DFT results

* Ge-Sn bond breaking by HF(aq) in GeSn modeled as a GeH₃-SnH₃ cluster, 3 further explicit waters, etchant at 1 mol/L, an alternative to the lowest path found, direct path with no adduct: r²SCAN-D4/SMD//B3LYP-D4 (remark: this method missed its lab check; rough, as a constrained structure stands in for a saddle) effective activation Gibbs energy at 25 °C (maximum rise above the lowest preceding minimum, reactants included) 139.4 kJ/mol
* isolated neutral Li–Nb atom pair, lowest electronic state found, classical scattering by the repulsive part of the potential, by centre-of-mass energy: scalar-relativistic PBE0 (remark: not checked against measurements) transport cross section at 100 eV 1.99 Å², transport cross section at 300 eV 1.02 Å², transport cross section at 1000 eV 0.438 Å², transport cross section at 3000 eV 0.163 Å²
* Cl on O's site in amorphous In-Ga-Zn oxide (In:Ga:Zn = 1:3:6): DD-PBE0 (remark: a learned potential made the glass; not checked against measurements) standard deviation σ of the site-resolved reaction energies for filling oxygen vacancies of charge 0 from ½Cl₂ to give defects of charge +1 with the Fermi level at the bottom of the conduction band 0.78 eV, standard deviation σ of the site-resolved reaction energies for filling oxygen vacancies of charge +2 from ½Cl₂ to give defects of charge +1 with the Fermi level at the bottom of the conduction band 0.59 eV
* AlCTi₂ [P6₃/mmc], Bᵢ diffusion, at the highest saddle for diffusion within the (001) plane, B next to 3 Al and 2 Ti, host Al displaced off the lattice sites: DFT-r2SCAN energy ħω of the lower of the two B modes transverse to the diffusion path (frozen lattice) 39 meV, higher B vibrational frequency ħω normal to the jump path in a rigid host lattice 68 meV
* the gas-phase reaction MoOF4 + Si(OH)(CH3)(OSiH3)2 → MoO(OSi(CH3)(OSiH3)2)F3 + HF, second reactant: a molecular model of a silanol beside a methyl; surface modeled: a low-k organosilicate: ωB97X-D3(BJ) (ωB97X-V for some structures) activation entropy at 298 K and 1 bar relative to the separated reactants on the singlet surface -192.0 J/(mol K), ΔZPE‡ (singlet, relative to separated reactants) -4.6 kJ/mol
* hydroxylated α-cristobalite SiO₂(101) with 4.9 single silanols per nm², reaction O-AlMe(OiPr)* + O3 → O-Al(OiPr)(OOOMe)* (oxidant's insertion; following O-H* + AlMe2(OiPr) → O-AlMe(OiPr)* + CH4; the grafted Al is bonded to one O and one OH of the surface), 1.63 nm² cell: transition-state theory on rev-vdW-DF2//r²SCAN+rVV10 (remark: not checked against measurements; a barrierless path may exist; a lower path may exist; one determinant describes ozone poorly) log10 k_ads→TS (k in s⁻¹) at 300 °C 11.4, log10 k_ads→TS (k in s⁻¹) at 400 °C 11.5
* zirconium silicate [I4₁/amd], Cuᵢ diffusion, path: the lowest for long-range travel along one line, charge +1: DFT-r2SCAN (remark: not checked against measurements) migration barrier at a hydrostatic volumetric strain of -1.5% 0.050 eV, migration barrier at a hydrostatic volumetric strain of +1.5% 0.038 eV, activation energy for migration under -2% biaxial strain in the (001) plane 0.067 eV, activation energy for migration under +2% biaxial strain in the (001) plane 0.021 eV, migration energy at -1% strain under uniaxial stress along [100], most favorable orientation 0.049 eV, migration energy at +1% strain under uniaxial stress along [100], most favorable orientation 0.036 eV
* cobalt disilicide(132) surface, fluorite structure, unreconstructed, terrace ending in a whole Si-Co-Si layer, vicinal to (111), third lowest-energy edge termination in PBEsol at midway chemical potentials, whose least coordinated atom is Co with 4 neighbours, with 1 fewer Si atom per period than the crystal and its terraces would have: r²SCAN+rVV10 on rescaled PBEsol geometries (remark: not checked against measurements) work function 4.68 eV
* reaction Ta(N(CH3)2)3(NH2)* → Ta(N(CH3)2)2(NH2)* + N(CH3)2* on N-terminated ε-TaN(10-11): harmonic transition-state theory on optB88-vdW//rev-vdW-DF2 (remark: the same calculation in rev-vdW-DF2 missed its lab check on barriers) log₁₀ of the forward rate constant kf (s⁻¹) at 200 °C 8.3, log₁₀ of the forward rate constant kf (s⁻¹) at 300 °C 9.3, log₁₀ of the forward rate constant kf (s⁻¹) at 400 °C 10.0, log10 of the backward rate constant in site⁻¹ s⁻¹ at 300 °C and unit coverages 1.7
* amorphous indium-gallium oxide (1:5 In:Ga), In atom (neighbours O at 2.07, 2.12, 2.13, 2.14, 2.26 and 2.64 Å; nearest metal Ga at 3.03 Å; 2.43 Å from the defect) at interstitial H (charge +1; as a hydroxyl; nearest metals In at 2.4 Å, Ga at 2.5 Å, In at 2.6 Å, Ga at 3.0 Å and Ga at 3.4 Å): HSE06 ΔSCF on r²SCAN geometries (remark: not checked against measurements; a learned potential made the glass; without the cell's charged background, about 0.2 eV higher per unit of positive charge) In 3d core-level shift (CLS) from the mean In binding energy in the pristine film 0.00 eV
* the reaction CH2CH* → C2H2* + H* on Mo(111): RPBE//rev-vdW-DF2 (remark: not checked against measurements) ΔrE for separately adsorbed species -0.54 eV
* the reactant complex of the gas-phase insertion SiH2Cl2 + SiH2 → SiH2ClSiH2Cl, singlet: ωB97X-D3(BJ) d(Si–Cl) for the bond broken by the reaction 2.06 Å, Si-Cl Mayer bond order (bond broken by the reaction) 1.16, silicon–silicon distance for the bond formed by the reaction 2.39 Å, Mayer bond index for the Si-Si bond formed by the reaction 0.68, separation of the silicon and chlorine atoms between which the reaction forms a bond 3.71 Å, Mayer bond order of the Si–Cl bond formed in the reaction 0.03
* clean RuAl(110), surface Ru atom (bonded to 6 Al and 4 Ru, and to Cl of the adsorbate; 0.1 Å above the adsorbate-free surface's top heavy atom; one of 4 alike) beside intact adsorbed ZrCl4, coverage 1.00 per nm²: r²SCAN+rVV10 minimum Ru–Al bond length 2.57 Å, d_max(Ru–Al) 2.61 Å, length of the shortest ruthenium–ruthenium bond 2.97 Å, longest Ru–Ru bond length 3.01 Å, bond length between surface Ru and adsorbate Cl 2.79 Å
* titanium [P6₃/mmc], substitutional Sn solute on the Ti site at the (0001) deformation fault (I2): DFT-r2SCAN (remark: this method missed its lab check; this method probably overstates the magnetism) Δγ per 1% of sites (dilute random solution estimate) -32.1 mJ/m²
* RuH(CO)₂⁺ + CO + 2e⁻ channel in electron ionization of gas-phase RuH(CO)₃: B2GP-PLYP-D3(BJ)//ωB97X-D3(BJ) (remark: not checked against measurements) reaction threshold energy from thermochemistry at 0 K 9.11 eV
* isolated neutral Mg–Sc atom pair, lowest electronic state found, positive if the Sc end is positive: scalar-relativistic r²SCAN permanent dipole moment (PDM) at R = 0.45 Å -0.47 D, permanent dipole moment (PDM) at R = 0.5 Å 2.62 D, permanent dipole moment (PDM) at R = 0.6 Å 3.15 D, permanent dipole moment (PDM) at R = 0.7 Å 3.27 D, permanent dipole moment (PDM) at R = 0.8 Å 2.95 D, permanent dipole moment (PDM) at R = 0.9 Å 2.10 D
* amorphous In-Ga-Zn-O (In:Ga:Zn = 2:1:2), Zn atom (bonded to 4 O at 1.90 to 2.10 Å), defect-free, quenched sample 3: r²SCAN with semicore states (remark: such values missed their lab check; a learned potential made the glass) ⁶⁷Zn quadrupolar coupling constant C_Q -24.7 MHz
* the gas-phase oxidative addition MoCp(CO)(NO) + H2 → MoH2Cp(CO)(NO): PW6B95-D3(BJ) on a saddle from the learned potential OrbMol-v2 (remark: not checked against measurements; DFT didn't confirm this saddle) TS electronic energy relative to the isolated reactants (singlet surface, step 1 of 2) -5.1 kJ/mol, TS electronic energy relative to the isolated reactants (singlet surface, step 2 of 2) -102.9 kJ/mol
* isolated H₂O molecule on unsupported graphene with a V10 pore (two fused hexagons removed) terminated by 8 H atoms, one per edge atom: RPBE-D3(0) on r²SCAN+rVV10 geometries (remark: r2SCAN+rVV10 missed its lab check on the few such cases measured; partly strain, at r2SCAN+rVV10's lattice constant) diffusion barrier through the sheet, starting from the physisorption site 0.192 eV
* bare Cu(111) surface, Ge atom (bonded to 4 F, and to Cu of the surface) of intact adsorbed GeF4, coverage 1.14 per nm²: PBEsol ΔSCF on r²SCAN+rVV10 geometries (remark: not checked against measurements; a 3p hole stands in for the 3d one; at best metastable, as a reacted form is lower) Ge 3d5/2 chemical shift from germanium bonded to 4 F in the free GeF₄ molecule, vacuum-referenced by adding the adsorbate-free surface's work function -5.99 eV
* the aqueous half-reaction [CoCl(H2O)5]²⁺ + e⁻ ⇌ [CoCl(H2O)5]⁺: PBE0-D3(BJ)/SMD//B3LYP-D4 with 12 explicit outer waters (remark: the method's mean absolute error on like measurements is 0.19 V) standard electrode potential relative to the standard hydrogen electrode (SHE) 2.09 V
* amorphous MoO₃ with 4.1 OH/nm² (model of the native oxide on Mo), HfCl4 adsorbed on a full inhibitor layer of acetic acid (bound by AcOH + OH* → C2H3O2* + H2O; 4.1 per nm²), less one molecule per cell,, 1.46 nm² cell, gas at 10 Pa: transition-state theory on HSE06-D3(BJ)//r²SCAN+rVV10 (remark: not checked against measurements; a better pose may have been missed; a structure isn't fully relaxed; one patch of a glass that a learned potential made; the reference layer relaxed to a lower form; with estimated vibrations) log₁₀ of the equilibrium fractional surface coverage of the undissociated molecule at 250 °C, reactions excluded -2.3
* bare, unpassivated (1̄11) surface of the monoclinic polymorph of ZrO₂, reacted SiH2Cl2 (split into ClH2Si (on O and Zr) and Cl (on Zr)), coverage 0.75 per nm²: r²SCAN on r²SCAN+rVV10 geometries (remark: other products may be lower) vacuum level with the adsorbate relative to that of the adsorbate-free surface 0.10 eV
* acetylacetone (enol) adsorbed on bare InP(110), coverage 0.68 per nm², intact: HSE06-D3//r²SCAN+rVV10 (remark: the same calculation in r2SCAN+rVV10 missed its lab check) adsorption energy (negative if bound) -1.16 eV
* CuCl(110), ligand transfer Cl* + H(Me2amd) → Me2amd* + HCl (Me2amd = N,N'-dimethylacetamidinate), which hands Me2amd to a top Cu atom (originally bonded to 3 Cl), 1.60 nm² cell: HSE06-D3(BJ)//r²SCAN+rVV10 (remark: not checked against measurements; the product has a lower form; the whole slab distorted, so it may not be the real surface) reaction energy ΔE = E(separated products) − E(separated reactants) 0.77 eV, desorption energy of the gaseous reaction product 0.36 eV
* Si-Si scission by NH₂O⁻(aq) (Si model cluster: SiH(SiH₃)₂-SiH₃), 3 further explicit waters, etchant at 1 mol/L, associative path: DLPNO-CCSD(T)/CBS//B3LYP-D4 plus ωB97M-V/SMD solvation (remark: this method missed its lab check) G_rel of the reactant complex (RC) at 25 °C, with the infinitely separated reactants set to zero 30.0 kJ/mol, Gibbs free energy change at 25 °C from the separated reactants to transition state 1 (Si-O bond-forming step) 34.2 kJ/mol, ΔG for forming the first intermediate, an adduct, from the separate reactants at 25 °C 15.6 kJ/mol, G_rel of intermediate 2 after bond scission and attachment of a new group to the center (25 °C, reference: separated reactants) 58.2 kJ/mol, TS3 free energy relative to the reactants at infinite separation (Si-O bond-forming step with H transfer, T = 25 °C) 82.0 kJ/mol, ΔG of the product complex vs. separated reactants (25 °C) -44.8 kJ/mol
* amorphous gallium-zinc oxide (1:5 Ga:Zn), O atom (bonded to 4 Zn; 2.61 Å from the defect) at an O vacancy (charge 0; the missing O was bonded to 4 Zn; nearest metals Zn at 1.5 Å, Zn at 1.6 Å, Zn at 2.3 Å, Zn at 2.4 Å and Zn at 3.6 Å): DFT-r2SCAN (remark: such values missed their lab check; a learned potential made the glass) ¹⁷O QCC (C_Q) 1.99 MHz, EFG asymmetry parameter η 0.75
* loss of Cl⁻ from InCl₂(NiPr₂) on gas-phase electron attachment to leave neutral InCl(NiPr₂): ωB97M-V//ωB97X-D3(BJ) (remark: not checked against measurements) reaction threshold energy from thermochemistry at 0 K 0.27 eV
* amorphous indium-zinc oxide (2:1 In:Zn), O atom (bonded to 4 In; 2.99 Å from the defect) at an O vacancy holding two H (charge 0; as two H on metals; the missing O was bonded to 2 In and 2 Zn; nearest metals In at 2.1 Å, Zn at 2.2 Å, Zn at 2.3 Å, In at 2.3 Å and Zn at 3.3 Å): HSE06 on r²SCAN geometries (remark: such values missed their lab check; a learned potential made the glass) ¹⁷O QCC (C_Q) 2.51 MHz
* chlorine-passivated Si(100)-2×1 surface with one chlorine atom on each dimer atom, etch step (*Si)2(*SiCl)SiCl + H2O(g) + H2O(g) → (*Si)2(*SiCl)Si(OH) + HCl(g) + H2O(g) (H2O replacing Cl, with a second H2O as the proton's relay), 1.18 nm² cell: r²SCAN+rVV10 (remark: not checked against measurements) total adsorption energy of the two co-adsorbed reactants (negative for exothermic adsorption) -0.56 eV, reaction energy ΔEr (free reactants → free products) 0.11 eV, ΔE (separated reactants → adsorbed products) -0.74 eV, total desorption energy of the two gaseous products 0.85 eV
* (Ga, Ta):ZrO₂, antipolar orthorhombic Pbca, Ga/(all cations) = 6.25%, Ta/(all cations) = 6.25%, stress-free, one quasi-random Zr28Ga2Ta2O64 cell: DFT (LDA) (remark: not checked against measurements) shortest pseudocubic lattice parameter 4.960 Å, bpc (apc ≤ bpc ≤ cpc) 5.010 Å, length of the longest pseudocubic cell edge 5.184 Å
* fluorinated (1̄11) facet of m-HfO₂ (θ_F = 18.3 nm⁻²), surface Hf atom (bonded to 3 O and 4 F, and to F of the adsorbate; 2.2 Å below the adsorbate-free surface's top heavy atom) beside reacted F2 (split into 2 × F (on Hf)), coverage 0.76 per nm²: r²SCAN ΔSCF on r²SCAN+rVV10 geometries (remark: its lab check passed, but had no case like this; the surface is metastable, as it has a lower form; other products may be lower; less sure for a transition metal in a compound) Hf 4f7/2 binding energy shift relative to the substrate peak 1.23 eV, initial-state contribution to the Hf 4f7/2 core-level shift relative to the substrate peak 0.97 eV, Hf 4f7/2 XPS shift due to final-state effects, measured from the substrate's own peak 0.26 eV